DFT results

r²SCAN gives the intermetallic Ni7Pd3Au2 (001) surface (space group #2) an adsorption energy of whole O2 in r2SCAN of -0.44 eV.